Calculated properties

1. bare Mo(110) against β-Si3N4(0001) with OH and NH densities of 6.0 and 6.0 nm⁻², initial uptake of MoCl5 after the inhibitor butanal (100 Pa; a full layer wherever it stays), precursor partial pressure 10 Pa: transition-state theory on r²SCAN+rVV10 (no better than guessing on published processes) (remark: this method missed its lab check on sticking probabilities; first steps on ideal surfaces, not a film's selectivity; the limits are for a further step that takes 1 s or no time; the slab has a lower form; this approach missed its lab check on selectivity; uptake on Mo(110) is rough; uptake on hydroxylated Si3N4 may be too high) lower bound on log₁₀(r_Mo(110)/r_Si3N4) for hydroxylated Si3N4 at 250 °C -0.6, lower bound on log₁₀(r_Mo(110)/r_Si3N4) for hydroxylated Si3N4 at 400 °C 2.1, lower bound on log₁₀(r_Mo(110)/r_Si3N4) for hydroxylated Si3N4 at 550 °C -0.8, upper limit of lg of the ratio of uptake rates, Mo(110) over hydroxylated Si3N4, at 250 °C 4.2, upper limit of lg of the ratio of uptake rates, Mo(110) over hydroxylated Si3N4, at 400 °C 3.3, upper limit of lg of the ratio of uptake rates, Mo(110) over hydroxylated Si3N4, at 550 °C 2.7